Rb$_{3}$TaSe$_{2}$Po$_{2}$ (Fmm2, #42), (110) surface plane, 21.2 Å film
functional: HSE
computed smallest direct gap: 2.204 eV

HfSn$_{2}$S$_{2}$Se$_{4}$ (C2/m, #12), sheet, 2 layers
functional: HSE06+D3
computed smallest direct gap: 1.592 eV

Cs$_{2}$SiH$_{2}$F$_{4}$ (C2/m, #12)
functional: GGA-PBEsol
computed smallest direct gap: 5.649 eV

MgHgI$_{2}$ (R-3m, #166), (11-20) surface plane, 8.2 Å film
functional: sX-LDA
remark: doubtful: the cells may differ in a second way, such as a distortion that only some of them made, so their differences needn't come from the stated change
computed smallest direct gap: 2.294 eV